gas-phase reaction GeH3(CF3) → GeH3 + CF3 by r2SCAN-D4//PBE0-D3(BJ) => bond dissociation enthalpy (BDE) at 298 K 294.2 kJ mol⁻¹
gas-phase reaction AlMeCl2(SMe2) → AlMeCl2 + Me2S by CCSD(T)//PBE0-D3(BJ) => bond dissociation enthalpy (BDE) at 298 K 100.8 kJ mol⁻¹
the gas-phase reaction GeMe3(OMe) → GeMe3 + OMe by ωB97M(2)//PBE0-D3(BJ) (remark: not checked against measurements) => bond dissociation enthalpy (BDE) at 298 K 396.7 kJ mol⁻¹
gas-phase reaction InMe2(hmds) → InMe2 + hmds, hmds: bis(trimethylsilyl)amido by r2SCAN-D4//PBE0-D3(BJ) (remark: not checked against measurements) => bond dissociation enthalpy (BDE) at 298 K 322.9 kJ mol⁻¹
gas-phase reaction SiCl4(NH2Me) → SiCl4 + MeNH2 by ωB97M-V//PBE0-D3(BJ) (remark: not checked against measurements) => bond dissociation enthalpy (BDE) at 298 K 23.3 kJ mol⁻¹, Gibbs free energy of reaction at 298 K and 1 bar -23 kJ mol⁻¹, Gibbs free energy of reaction at 500 K and 1 bar -56 kJ mol⁻¹, Gibbs free energy of reaction at 700 K and 1 bar -88 kJ mol⁻¹
gas-phase reaction Se(nPr)Cl → SeCl + nPr by ωB97M(2)//PBE0-D3(BJ) => bond dissociation enthalpy (BDE) at 298 K 266.2 kJ mol⁻¹
gas-phase reaction BCl2(OMe) → BCl(OMe) + Cl by ωB97M(2)//PBE0-D3(BJ) (remark: not checked against measurements) => bond dissociation enthalpy (BDE) at 298 K 504.3 kJ mol⁻¹
gas-phase reaction YCp3(NCMe) → YCp3 + MeCN, NCMe: acetonitrile by PBE0-D3(BJ) (remark: not checked against measurements) => bond dissociation enthalpy (BDE) at 298 K 60.7 kJ mol⁻¹, ΔrS(298 K, 1 bar) 139 J/(mol K)
gas-phase reaction RuBr4 → RuBr3 + Br by ωB97M-V//PBE0-D3(BJ) (remark: not checked against measurements; unsure, as CCSD(T) disagrees) => bond dissociation enthalpy (BDE) at 298 K 180.1 kJ mol⁻¹, Gibbs free energy of reaction at 298 K and 1 bar 132 kJ mol⁻¹, Gibbs free energy of reaction at 500 K and 1 bar 98 kJ mol⁻¹, Gibbs free energy of reaction at 700 K and 1 bar 64 kJ mol⁻¹
gas-phase reaction CH3 → CH2 + H by ωB97M-V//PBE0-D3(BJ) => bond dissociation enthalpy (BDE) at 298 K 462.4 kJ mol⁻¹, Gibbs free energy of reaction at 298 K and 1 bar 428 kJ mol⁻¹, Gibbs free energy of reaction at 500 K and 1 bar 404 kJ mol⁻¹, Gibbs free energy of reaction at 700 K and 1 bar 379 kJ mol⁻¹
the gas-phase reaction AlMe2(Me-amd) → AlMe(Me-amd) + Me, Me-amd: N,N'-dimethylacetamidinato by CCSD(T)//PBE0-D3(BJ) (remark: not checked against measurements) => bond dissociation enthalpy (BDE) at 298 K 353.9 kJ mol⁻¹
gas-phase reaction GeMe2(NH2)2 → GeMe2(NH2) + NH2 by ωB97M-V//PBE0-D3(BJ) (remark: not checked against measurements) => bond dissociation enthalpy (BDE) at 298 K 364.2 kJ mol⁻¹, Gibbs free energy of reaction at 298 K and 1 bar 314 kJ mol⁻¹, Gibbs free energy of reaction at 500 K and 1 bar 280 kJ mol⁻¹, Gibbs free energy of reaction at 700 K and 1 bar 246 kJ mol⁻¹